Computed values

With r²SCAN ΔSCF on r²SCAN+rVV10 geometries, we obtain for a C atom (in C7H12HfNO; bonded to H, 2 C and Hf; one of 5 alike) of the adsorbed product of the step O-Hf(C5H5)(NMe2)2* + H2O → O-Hf(C5H5)(NMe2)(OH)* + HNMe2 (earlier: HfCp(NMe2)3 binds at O-H and loses NMe2 as HNMe2) on a-HfO2 (6.7 OH/nm²) (coverage 0.84 per nm²) (remark: not checked against measurements; one small patch, and a learned potential made the glass; the product may have lower forms) a BE(C 1s) − BE(C 1s of C bonded to H, 2 C and Hf in gaseous HfCp(NMe2)3) of -0.66 eV, an initial-state part of the C 1s shift (relative to C bonded to H, 2 C and Hf in gaseous HfCp(NMe2)3) of 0.10 eV and a final-state (screening) contribution to the C 1s core-level binding-energy shift relative to C bonded to H, 2 C and Hf in gaseous HfCp(NMe2)3 of -0.76 eV.
Calculations on a nearest-neighbor As_Ge–Sn_Ge pair in diamond-cubic germanium (at the measured lattice, charge +1) with DFT-r2SCAN (remark: such values missed their lab check; one k-point can split like atoms by about 0.3 eV) yield an initial-state Ge 2p core-level binding-energy shift relative to the perfect crystal, averaged over 3 atoms 3.1 Å from the defect center of 0.58 eV, an initial-state Ge 2p core-level binding-energy shift relative to the perfect crystal, averaged over 3 atoms 3.2 Å from the defect center of 0.11 eV, an initial-state Ge 2p core-level binding-energy shift relative to the perfect crystal, averaged over 5 atoms 4.2 Å from the defect center of 0.26 eV, a germanium 2p initial-state chemical shift in binding energy, referenced to the perfect lattice and averaged over the 3 atoms in the lower-valued of 2 distinct sets lying 5.1 Å from the centre of the defect of 0.16 eV and an average initial-state Ge 2p core-level shift (CLS, binding-energy scale) from pristine bulk for 3 atoms in the shell 5.1 Å from the defect center, higher in value of the shell's 2 environments of 0.22 eV.
Calculations on substitutional nitrogen (N_O) with additional hydrogen near the a-HfO2/a-InGaZn4O7 heterointerface (0.5 Å into the amorphous InGaZn4O7 from interface 1) with DFT-HSE06 (remark: one site in one model; the passivant doesn't stay bonded at the defect; its depth differs with its charge) yield a net spin magnetic moment in charge state +6 of 0.00 μB.
Calculations on a Cl atom (bonded to Si; one of 3 alike) of intact adsorbed Si2Cl6 on hydroxylated monoclinic ZrO2(-111), with 4.5 bridging OH per nm² (coverage 0.75 per nm²) with HSE06 ΔSCF on r²SCAN+rVV10 geometries (remark: its lab check passed, but had no case like this; partly dissociated, with a bond stretched by over 18%; a bond of the surface opens) yield a Cl 2p3/2 core ionization energy (relative to the vacuum level of the surface with no adsorbate, calibrated using one experimental peak) of 204.09 eV.